Compound, Space group, Case, Method, Remark, Result
antipolar orthorhombic (Pbca) ZrO2 with In on 6.25% of the cation sites and compensating vacancies on 1.56% of the O sites, -, "clamped to the polar phase's (001) plane at +2% biaxial strain, in its own lowest orientation, one quasi-random Zr30In2O63 cell", DFT-PBEsol, not checked against measurements, shortest axis of the pseudocubic unit cell 4.951 Å; middle pseudocubic lattice parameter 5.161 Å; longest cell edge in the pseudocubic setting 5.362 Å
the aqueous cleavage of the Si-O bond of SiF3-OSi(OH)3 (a cluster model of SiO2) by OH⁻, -, "1 further explicit water, etchant at 1 mol/L, associative path", PBE0-D3(BJ)/SMD//B3LYP-D4, "this method missed its lab check; with so few waters the separated reactants lie too high, so the etchant seems too reactive", "G_rel of the reactant complex (RC) at 25 °C, with the infinitely separated reactants set to zero -43.2 kJ mol⁻¹; Gibbs free energy difference ΔG at 25 °C of transition state 1 (Si-O formation accompanied by H transfer) with respect to the sum of the isolated reactants -34.0 kJ mol⁻¹; free energy of intermediate 1 (adduct) at 25 °C with respect to the separated reactants -109.1 kJ mol⁻¹; ΔG(separated reactants → transition state 2) for forming the Si–O bond at 25 °C -73.9 kJ mol⁻¹; relative Gibbs energy of the adduct INT2 (25 °C, separated reactants as zero) -71.1 kJ mol⁻¹; ΔG(TS3, Si–O cleavage + H transfer) vs. separated reactants at 25 °C -20.7 kJ mol⁻¹"
one Br atom on free-standing monolayer h-BN with a six-atom hole (one ring), -, -, r²SCAN+rVV10, barely checked against measurements, "binding energy at the most stable site (relative to the free atom, positive if bound) 3.47 eV; deepest-site binding energy relative to ½ Br2 (negative if favourable) -2.32 eV; energy of the deepest site relative to adsorption on the pristine sheet -2.95 eV"
diamond cubic Si, Fd-3m, "Bi on Si's site next to Sb on Si's site, net spin 1 μB at charge +1 and 0 μB at charge 0", DFT-HSE06, it has rearranged away from the named sites; the pair isn't bound at some charges; one vibration describes it poorly; from an extrapolated curve; such values missed their lab check, "Huang–Rhys factor in charge state 0, starting from the geometry of charge state +1 31"
"V_O near the interface of SiO2 on Si0.75Ge0.25(001), Si0.75Ge0.25 lattice-matched in plane to Si", -, "0.9 Å into the Si0.75Ge0.25 from interface 1, total charge 0, reaction: Si-Si + HCl → Si-Cl + H-Si", HISS + transition-state theory with a kT/h prefactor, "one path at one site in one model; more than one step, with one saddle converged; not checked against measurements", "decadic logarithm of the forward rate constant in 1/s, corrected for zero-point energy, at 125 °C 4.7; decadic logarithm of the forward rate constant in 1/s, corrected for zero-point energy, at 400 °C 8.3; log10 k_−1 (k_−1 in s⁻¹, reverse step, ZPE-corrected) at 125 °C -11.1; log10 k_−1 (k_−1 in s⁻¹, reverse step, ZPE-corrected) at 400 °C -1.0"
amorphous Al2O3 with 7.2 OH per nm², -, "reaction O-H* + WF6 → O-WF5* + HF (first ligand exchange), 1.11 nm² cell", HSE06-D3(BJ)//r²SCAN+rVV10, r2SCAN+rVV10 missed its lab check on barriers; one patch of a glass that a learned potential made; other bonds change too, "activation energy from the adsorbed state 0.15 eV; apparent barrier referenced to separated reactants -1.19 eV; reverse activation energy from the adsorbed products 0.47 eV; maximum uphill energy along the full pathway through desorption, from any state to any later one 0.56 eV"
Ni2Al3, P-3m1, "(10-10) surface, D513 structure, 17.3 Å slab, cut between atomic planes 1.16 Å apart, with Al outermost on one side and Ni and Al on the other, reconstructed in a cell of 6.30 × 6.30 Å at 101°", DFT-r2SCAN, -, electron work function (on the side cut with Al outermost) 4.0 eV; electron work function (on the side cut with Ni and Al outermost) 4.2 eV
Fe replacing Ga near the interface of an amorphous Al2O3 layer on amorphous InGaZnO4, -, "0.4 Å from interface 2 in a-InGaZnO4, coordinated by 5 O", TASK, one site in one model; shallow levels aren't counted, "q(E_F = E_VBM), a-InGaZnO4 1 e; equilibrium charge state at E_F = E_C in a-InGaZnO4 0.00 e"
isolated Ta adatom on the bare GaN(10-10) surface, -, -, r²SCAN+rVV10, "this method missed its lab check on barriers; the adatom is metastable, as it's lower once it enters or rearranges the surface; it may sink or react before it hops; assumes that the spin changes freely along the path", adatom migration barrier for hopping in the most favorable direction 1.820 eV; E_a for hopping along the second-fastest diffusion direction 4.227 eV
the gas-phase reaction VCl3(OtBu) → VCl3 + OtBu, -, -, a collision-limit estimate on CCSD(T)//PBE0-D3(BJ), not checked against measurements; the program warned about an electronic state, log10 of the upper-bound first-order rate constant (s⁻¹) in the high-pressure limit at 200 °C -19.8; log10 of the upper-bound first-order rate constant (s⁻¹) in the high-pressure limit at 300 °C -13.0; log10 of the upper-bound first-order rate constant (s⁻¹) in the high-pressure limit at 400 °C -8.2
bilayer of HfSSe (Se-Hf-S from the bottom) on GaSe sliding from AbbA BcA to AbbA CaB stacking, -, "stacking listed bottom to top, anions in uppercase, layers strained to a common in-plane lattice constant", r²SCAN+rVV10, not checked against measurements, interlayer binding energy (in AbbA BcA stacking) 16.16 meV/Å²; energy barrier for interlayer sliding away from AbbA BcA stacking 18.79 meV per unit cell; sliding barrier per area (out of AbbA BcA stacking) 1.568 meV/Å²; sliding barrier out of AbbA CaB stacking 8.09 meV per unit cell
In-Ga-O in the amorphous phase (In:Ga at. ratio 2:1), -, "O atom (bonded to 3 In and 1 Ga at 1.87 to 2.43 Å), quenched, defect-free, sample ID 8", r²SCAN with semicore states, such values missed their lab check; a learned potential made the glass, nuclear quadrupole coupling constant C_Q of ¹⁷O -2.99 MHz